An ordered monolayer of the carboxylic acid C8H8O2 (R-COOH → RCOO* + H*, R = benzyl, H* on a surface anion) on bare anatase TiO2(101) (3.45 molecules per nm², 2 per cell) was studied in rev-vdW-DF2 (remark: this kind of calculation missed its lab check; such changes were mostly too negative), where its work function change upon coating (vacuum level shift, no band bending) equals -1.15 eV. Within rev-vdW-DF2, an ordered monolayer of the sulfonic acid C8H18O3S (R-SO3H → RSO3* + H*, R = octyl, H* on a surface anion) on (001) face of bare monoclinic ZrO2 (3.73 molecules/nm², 1 per cell) (remark: this kind of calculation missed its lab check; such changes were mostly too negative; the surface may rebuild to a lower form) is found to have a work function change upon coating (vacuum level shift, no band bending) of -0.97 eV.